compound, symmetry, system, theory, remark, result
As2 Ni3 Sb2(010) surface, P2_1/c, 15.9 Å thick layer, BLYP, doubtful: it includes the strain energy of another functional's geometry, E_surf 0.46 J m-2
La4 S1 Te3, R-3m, "point defect Y_{La} (next to 6 Te), 1-in-16 replacement", r²SCAN, -, density of states N(E) averaged over approximately E_F ± 0.4 eV 0.609 states/eV per atom
PtPd6Au, P4/mmm, "Ni substituting for Pt, 1 in 4", MACE-MPA-0 (machine-learned potential), -, substitutional energy 0.27 eV
Cr2 S4 Zr1(001) surface, C2/m, 5.4 Å thick layer, LDA, -, work function 4.94 eV
MgC2, P42/mnm, "(100) surface, 11.8 Å film", HISS, -, valence band maximum below the vacuum level 7.61 eV
Al2 As5 B1 In2, R3m, "point defect Hf_{In} (site 2 of 2), 1-in-8 replacement", LDA, -, calculated HOMO-LUMO energy gap ΔE_HL 0.000 eV
Cd2 S5 Se1 Zn4, Cm, "neutral point defect V_{Cd} (next to 2 S and 2 Se), pure-element reservoirs, 36-atom supercell", r²SCAN, -, formation energy 3.26 eV
Ba1 Pd8 Pt4, C2/m, -, HSE, -, density of states N(E) averaged over approximately E_F ± 0.4 eV 0.793 states/eV per atom
Ag3 Al4 Cu1 La2, P-4m2, -, HSE, -, incompressibility 79 GPa
N1 Ti3, R-3c, -, rMS-RPBEl, -, density of states N(E) averaged over approximately E_F ± 0.4 eV 0.747 states/eV per atom
Al4 Co1 Ge2 Y2(001) surface, I4/mmm, 9.7 Å thick layer, r²SCAN, -, work function 2.57 eV
La4 Li1 O12 Ti3, P-1, "neutral point defect La_{Ti} (site 2 of 3), 40-atom simulation cell", r²SCAN, -, density of states N(E) averaged over approximately E_F ± 0.4 eV 0.141 states/eV per atom; degree of spin polarisation around E_F 13.03 %; largest atomic spin magnetic moment 0.066 μ_B
Ru1 Y1 Zn2, I4/mmm, "neutral point defect Y_{Zn}, 32-atom simulation cell", WC, -, density of states N(E) averaged over approximately E_F ± 0.4 eV 0.412 states/eV per atom
Mo1 S1 Te3 W1, Pm, -, HSE06+D3, -, lattice parameter a 5.877 Å; unit cell dimension b 3.398 Å; cell length c 7.306 Å; mass density 8.184 g/cm^3; mean nearest-neighbour (NN) spacing 2.546 Å; average distance d_avg from Te to the 3 nearest atoms 2.696 Å
Co3 Cr1 Mg2 S8, R-3m, "point defect Zn_{Co}, 1-in-6 replacement", LDA, not the ground state; doubtful: it includes the strain energy of another functional's geometry, substitutional energy 0.58 eV
Cd2 O1 S1(010) surface, Cm, 7.7 Å thick layer, GGA-PBEsol, -, valence band maximum below the vacuum level 5.90 eV
Ba2 Bi2 O7, Imma, "point defect Cs_{Ba} (site 2 of 2), 1-in-8 replacement", HSE, -, substitutional energy 6.11 eV
Ag1 Rb2 Se4 V1(100) surface, Fddd, 4.4 Å thick layer, HSE, -, magnetic moment per atom 0.25 μ_B/atom
Si1 Ta2, I4/mcm, -, GGA-PBEsol, -, density of states N(E) averaged over approximately E_F ± 0.4 eV 0.592 states/eV per atom
WVMo2Se8, Cm, -, rev-vdW-DF2, -, density of states N(E) averaged over approximately E_F ± 0.4 eV 0.380 states/eV per atom; mixing enthalpy with respect to Cm WV3Se8 and Cm WMo3Se8 6.228 meV atom⁻¹
K2CdSbH, P21/m, "(100) surface, 14.1 Å film", vdW-DF2, -, CBM depth below vacuum 2.08 eV
C1 Mg1 Nb2, Cm, -, PET-OMAD-S (machine-learned potential), -, incompressibility 115 GPa
Co2 Ge2 Ru4 Si1, Amm2, -, r²SCAN, -, magnetic moment per atom 0.64 μ_B/atom
Ge2 Ir3 Si1 Ti3, P-62m, -, MS-PBEl, doubtful: it includes the strain energy of another functional's geometry, formation energy -0.87 eV per atom